Simulation summary

At the DFT (PBEsol) level, Pd16Al15Ir (space group R3) shows an electronic DOS in a window of about ±0.4 eV centered on the Fermi energy of 0.375 states/eV per atom.
According to optB86b-vdW, the point defect Sn_Al (6-fold site) in monoclinic Sc3Cu2Al7 (space group C2/m) (site fraction 1/21) has an electronic DOS in a window of about ±0.4 eV centered on the Fermi energy of 0.403 states/eV per atom.
At the DFT (PBEsol) level, a neutral Pt vacancy (next to 4 Ir and 8 Pt) in Ir4Pt5 (space group I4/mmm) (27-atom cell) shows an electronic DOS in a window of about ±0.4 eV centered on the Fermi energy of 1.296 states/eV per atom.
At the AM05 level, the point defect Pd_Co (next to 8 Si) in tetragonal VCo3Si5 (space group I-4m2) (site fraction 1/12) shows an electronic DOS in a window of about ±0.4 eV centered on the Fermi energy of 0.320 states/eV per atom.
According to DFT (PBEsol), the point defect Ag_Ru in trigonal Ru2CoAl3 (space group P-3m1) (site fraction 1/12) has an electronic DOS in a window of about ±0.4 eV centered on the Fermi energy of 0.659 states/eV per atom.
At the r2SCAN meta-GGA level, the point defect Li_Cu in trigonal Cu2Al3 (space group P-3m1) (site fraction 1/12) shows an electronic DOS in a window of about ±0.4 eV centered on the Fermi energy of 0.245 states/eV per atom.
According to rVV10, the neutral point defect O_i in trigonal Hf3TaSe8 (space group P-3m1) (cell size N_atoms = 36) has an electronic DOS in a window of about ±0.4 eV centered on the Fermi energy of 0.248 states/eV per atom.
At the HSE06 hybrid DFT level, tetragonal Sc2InS4 (space group I4_1/amd) shows an electronic DOS in a window of about ±0.4 eV centered on the Fermi energy of 0.288 states/eV per atom.
At the r2SCAN meta-GGA level, the point defect Mo_Fe in tetragonal CrFe2Ni9 (space group P4/mmm) (site fraction 1/8) shows an electronic DOS in a window of about ±0.4 eV centered on the Fermi energy of 0.791 states/eV per atom, a spin polarization near E_F of -1.08 %, a total magnetic moment per cell of 55.3 μB and a maximum atom-resolved spin moment of 3.264 μB.
At the DFT (PBEsol) level, tetragonal Sc2TiNbGe2 (space group P-4m2) shows an electronic DOS in a window of about ±0.4 eV centered on the Fermi energy of 0.781 states/eV per atom.
At the WC level, a neutral Pt-on-Mg antisite (4-fold site) in Mg6RhPt (space group C2/m) (32-atom cell) shows an electronic DOS in a window of about ±0.4 eV centered on the Fermi energy of 0.348 states/eV per atom.
According to AM05, cubic RbBi2 (space group Fd-3m) (remark: doubtful: the k-mesh, or the interpolation on it, may be too coarse) has an electronic DOS in a window of about ±0.4 eV centered on the Fermi energy of 0.354 states/eV per atom.
According to r2SCAN meta-GGA, the point defect Zr_Hf in tetragonal Mg2HfIn (space group P4/mmm) (site fraction 1/8) has an electronic DOS in a window of about ±0.4 eV centered on the Fermi energy of 0.421 states/eV per atom.
At the DFT (PBEsol) level, the point defect C_Cl in hexagonal La5Sn3Cl (space group P6_3/mcm) (site fraction 1/4) shows an electronic DOS in a window of about ±0.4 eV centered on the Fermi energy of 0.790 states/eV per atom.
At the DFT (PBEsol) level, hexagonal Sc4InBiN2 (space group P-6m2) shows an electronic DOS in a window of about ±0.4 eV centered on the Fermi energy of 0.480 states/eV per atom.
At the BEEF-vdW level, the point defect Si_Ge in tetragonal SrCuPtGe2 (space group I-4m2) (site fraction 1/10) shows an electronic DOS in a window of about ±0.4 eV centered on the Fermi energy of 0.468 states/eV per atom.
At the r2SCAN meta-GGA level, the point defect Zr_Hf in cubic Hf4Co7Ge6 (space group Im-3m) (site fraction 1/8) shows an electronic DOS in a window of about ±0.4 eV centered on the Fermi energy of 0.493 states/eV per atom.
According to r2SCAN meta-GGA, a neutral Sc-on-Ga antisite in ScCoNiGa (space group F-43m) (32-atom cell) has an electronic DOS in a window of about ±0.4 eV centered on the Fermi energy of 0.334 states/eV per atom, a spin polarization near E_F of 53.11 %, a total magnetic moment per cell of 8.067 μB and a maximum atom-resolved spin moment of 1.220 μB.
According to r2SCAN+SOC, a neutral Pt vacancy (site 3 of 3) in Sr2Pt4AlSi3 (space group P-4m2) (30-atom cell) has an electronic DOS in a window of about ±0.4 eV centered on the Fermi energy of 0.423 states/eV per atom.
According to mBEEF, the point defect Fe_Mn in tetragonal TaNbMoMn (space group P4mm) (site fraction 1/8) has an electronic DOS in a window of about ±0.4 eV centered on the Fermi energy of 0.630 states/eV per atom.
According to DFT (PBEsol), a neutral As-on-Pd antisite (12-fold site) in PtPd5As (space group P4/mmm) (28-atom cell) has an electronic DOS in a window of about ±0.4 eV centered on the Fermi energy of 0.733 states/eV per atom.
At the optB88-vdW level, a neutral S vacancy (site 7 of 8) in WTiMo2S8 (space group P3m1) (36-atom cell) shows an electronic DOS in a window of about ±0.4 eV centered on the Fermi energy of 0.215 states/eV per atom.
At the DFT (PBEsol) level, the neutral point defect O_i in orthorhombic HfNbTi2O8 (space group C222) (cell size N_atoms = 36) shows an electronic DOS in a window of about ±0.4 eV centered on the Fermi energy of 0.330 states/eV per atom, a total magnetic moment per cell of 0.000 μB and a maximum atom-resolved spin moment of 0.000 μB.
According to r2SCAN meta-GGA, the point defect P_C (site 1 of 2) in trigonal Zr8Al2C3N3 (space group P-3m1) (site fraction 1/9) has an electronic DOS in a window of about ±0.4 eV centered on the Fermi energy of 0.292 states/eV per atom.